Computed values

Calculations on an O atom (bonded to 3 Ga; 2.97 Å from the defect) at an O vacancy (charge 0; the missing O was bonded to 3 Ga; nearest metals Ga at 1.5 Å, Ga at 1.6 Å, Ga at 2.1 Å, Ga at 3.3 Å and Ga at 3.4 Å) in amorphous In-Ga mixed oxide with a molar In-to-Ga ratio of 1:5 with LAK on r2SCAN geometries (remark: such values missed their lab check; a learned potential made the glass) yield a ¹⁷O C_Q of 5.19 MHz.
Calculations on an O atom (bonded to 2 Ga at 1.79 Å) in amorphous Ga-Zn mixed oxide with a molar Ga-to-Zn ratio of 2:1 (quenched structure 4, no defects) with LAK on r2SCAN geometries (remark: such values missed their lab check; a learned potential made the glass; the sign means little, as η is near 1) yield a ¹⁷O C_Q of 4.54 MHz.
Calculations on an O atom (bonded to 3 In and 1 Zn at 2.04 to 2.32 Å) in amorphous In-Ga-Zn oxide (In:Ga:Zn = 2:1:3) (defect-free, quenched sample 7) with LAK on r2SCAN geometries (remark: such values missed their lab check; a learned potential made the glass) yield a ¹⁷O C_Q of 3.42 MHz.
Calculations on an O atom (bonded to 3 Ga; 2.66 Å from the defect) at an O vacancy with one H 2.4 Å away (charge -1; as H on metal; the missing O was bonded to 4 Ga; the metals nearest to the vacant site are Ga at 1.2 Å, Ga at 1.5 Å, Ga at 3.2 Å, Ga at 3.4 Å and Ga at 3.4 Å) in amorphous Ga2O3 with LAK on r2SCAN geometries (remark: such values missed their lab check; a learned potential made the glass; metals trap two of the electrons) yield a ¹⁷O C_Q of 5.93 MHz.
With LAK on r2SCAN geometries, we obtain for an O atom (bonded to 1 In and 2 Ga; to 1 In and 3 Ga without the defect; 2.76 Å from the defect) at interstitial H (charge +1; as a hydroxyl; nearest metals Ga at 2.3 Å, Ga at 2.5 Å, Ga at 2.5 Å, Ga at 2.9 Å and Zn at 3.0 Å) in amorphous InGaZnO_x (In/Ga/Zn molar ratio 2/3/1) (remark: such values missed their lab check; a learned potential made the glass; includes a lasting rearrangement of the glass) a ¹⁷O C_Q of 5.74 MHz.
Calculations on an O atom (bonded to 4 In; 3.00 Å from the defect) at an O vacancy (charge +2; the missing O was bonded to 4 In; nearest metals In at 2.3 Å, In at 2.7 Å, In at 2.7 Å, In at 2.8 Å and In at 3.4 Å) in amorphous In-Zn mixed oxide with a molar In-to-Zn ratio of 5:1 with LAK on r2SCAN geometries (remark: such values missed their lab check; a learned potential made the glass) yield a ¹⁷O C_Q of 1.80 MHz.
With LAK on r2SCAN geometries, we obtain for an O atom (bonded to 2 In and 2 Zn; 2.77 Å from the defect) at an O vacancy holding one H (charge +1; as H on metal; the missing O was bonded to 3 In and 1 Zn; nearest metals In at 2.1 Å, In at 2.2 Å, In at 2.5 Å, Zn at 2.7 Å and In at 3.6 Å) in amorphous In-Zn mixed oxide with a molar In-to-Zn ratio of 2:1 (remark: such values missed their lab check; a learned potential made the glass; includes a lasting rearrangement of the glass) a ¹⁷O C_Q of 2.26 MHz.
With LAK on r2SCAN geometries, we obtain for an O atom (bonded to 1 Ga and 2 Zn at 1.77 to 1.96 Å) in amorphous Ga-Zn mixed oxide with a molar Ga-to-Zn ratio of 1:2 (quenched structure 5, no defects) (remark: such values missed their lab check; a learned potential made the glass; the sign means little, as η is near 1) a ¹⁷O C_Q of -4.67 MHz.
Calculations on an O atom (bonded to 3 Ga at 1.86 to 1.87 Å) in amorphous In-Ga-Zn oxide (In:Ga:Zn = 1:4:1) (defect-free, quenched sample 5) with r2SCAN with semicore states (remark: such values missed their lab check; a learned potential made the glass) yield a ¹⁷O C_Q of 6.03 MHz.
Calculations on an O atom (bonded to 3 Ga; 2.48 Å from the defect) at interstitial H (charge +1; as a hydroxyl; nearest metals Ga at 2.3 Å, Ga at 2.4 Å, In at 2.8 Å, Ga at 3.0 Å and Ga at 3.0 Å) in amorphous In-Ga mixed oxide with a molar In-to-Ga ratio of 1:2 with r2SCAN (remark: such values missed their lab check; a learned potential made the glass; the sign means little, as η is near 1) yield a ¹⁷O C_Q of 5.20 MHz and a quadrupolar asymmetry parameter ηQ of 0.96.
With HSE06 on r2SCAN geometries, we obtain for an O atom (bonded to 1 Ga and 2 Zn; 3.14 Å from the defect) at interstitial H (charge -1; as H on metal; nearest metals Zn at 1.6 Å, Zn at 1.7 Å, Ga at 3.2 Å, Ga at 3.2 Å and Ga at 3.5 Å) in amorphous Ga-Zn mixed oxide with a molar Ga-to-Zn ratio of 1:1 (remark: such values missed their lab check; a learned potential made the glass; usually not the lowest form at this charge; includes a lasting rearrangement of the glass) a ¹⁷O C_Q of 5.18 MHz.
With LAK on r2SCAN geometries, we obtain for an O atom (bonded to 3 Ga; to 2 Ga and 1 Zn without the defect; 1.63 Å from the defect) at an O vacancy (charge +2; the missing O was bonded to 3 Ga; nearest metals Ga at 1.9 Å, Ga at 2.2 Å, Ga at 2.3 Å, Ga at 3.0 Å and Ga at 3.5 Å) in amorphous Ga-Zn mixed oxide with a molar Ga-to-Zn ratio of 5:1 (remark: such values missed their lab check; a learned potential made the glass) a ¹⁷O C_Q of 5.12 MHz.
With r2SCAN, we obtain for an O atom (bonded to 2 In and 2 Zn; 3.19 Å from the defect) at interstitial H (charge -1; as a hydroxyl; nearest metals Zn at 2.4 Å, In at 2.5 Å, Zn at 2.6 Å, In at 2.7 Å and Zn at 2.7 Å) in amorphous In-Zn mixed oxide with a molar In-to-Zn ratio of 1:2 (remark: such values missed their lab check; a learned potential made the glass; it may ionize in a larger cell; metals trap two of the electrons, and in HSE06 such forms are almost never as stable as charge +1) a ¹⁷O C_Q of 2.00 MHz and a quadrupolar asymmetry parameter ηQ of 0.62.
With r2SCAN, we obtain for an O atom (bonded to 1 In, 1 Ga and 2 Zn; 3.70 Å from the defect) at an O vacancy with one H 4.0 Å away (charge -1; as H on metal; the missing O was bonded to 1 In, 1 Ga and 1 Zn; the metals nearest to the vacant site are Ga at 1.4 Å, In at 1.7 Å, Zn at 2.2 Å, Zn at 3.3 Å and In at 3.5 Å) in amorphous InGaZnO4 (remark: such values missed their lab check; a learned potential made the glass; metals trap two of the electrons, and in HSE06 such forms are almost never as stable as charge +1) a ¹⁷O C_Q of -2.34 MHz and a quadrupolar asymmetry parameter ηQ of 0.74.
Calculations on an O atom (bonded to 1 In and 2 Ga; 2.12 Å from the defect) at an O vacancy holding one H (charge +1; as H on metal; the missing O was bonded to 3 Ga; nearest metals Ga at 1.7 Å, Ga at 2.0 Å, Ga at 2.3 Å, Ga at 3.3 Å and In at 3.5 Å) in amorphous In-Ga mixed oxide with a molar In-to-Ga ratio of 1:1 with r2SCAN (remark: such values missed their lab check; a learned potential made the glass) yield a ¹⁷O C_Q of 5.80 MHz and a quadrupolar asymmetry parameter ηQ of 0.27.